formula; space group; system; functional; substitution energy E_sub [eV]
BiPtY; F-43m; silicon replacing bismuth (SiBi), 1 in 8; PBE; 0.4
NiTiSi2; Pmmm; zinc replacing nickel (ZnNi), 1 in 8; r²SCAN; 0.7